{"compound": "Ba2SrMg6N6", "space_group": "P-31m", "method": "DFT-HSE06", "calculated bandgap [eV]": 2.3}
{"compound": "intermetallic Hf3TiIr4", "space_group": "Imm2", "system": "under biaxial strain of -1% in the (100) plane", "method": "mBEEF", "calculated bandgap [eV]": 0.0}
{"compound": "gallium aluminum nitride GaAlN2", "space_group": "P4/mmm", "system": "uniaxially strained by +3% along [100], zero transverse strain", "method": "DFT-HSE06", "calculated bandgap [eV]": 2.3}
{"compound": "Ca2ZrTiN4", "space_group": "P4mm", "method": "HSE03", "calculated bandgap [eV]": 1.9}
{"compound": "Ga2InBP4", "space_group": "R3m", "system": "under biaxial strain of +1% in the (0001) plane", "method": "DFT-PBEsol", "remark": "doubtful: the gap is so narrow that the bands may be crossed or inverted", "calculated bandgap [eV]": 0.1}
{"compound": "lanthanum rhodium phosphide LaRh2P2", "space_group": "I4/mmm", "method": "optB88-vdW", "calculated bandgap [eV]": 0.0}
{"compound": "ZnInAsSe", "space_group": "R3m", "system": "+1% biaxial strain in the (0001) plane", "method": "DFT-PBEsol", "remark": "doubtful: the gap is so narrow that the bands may be crossed or inverted", "calculated bandgap [eV]": 0.1}
{"compound": "Ba2SSe", "space_group": "R3m", "method": "LC-ωPBE", "calculated bandgap [eV]": 7.7}